ZnBr3Cl [P21/m]
functional: r2SCAN, of the electrons alone, at long wavelengths
birefringence: 0.453
RI: 1.991

RbPdPS4 [I4/mcm, no. 140]
functional: r2SCAN, of the electrons alone, at long wavelengths
birefringence: 0.718
RI: 2.050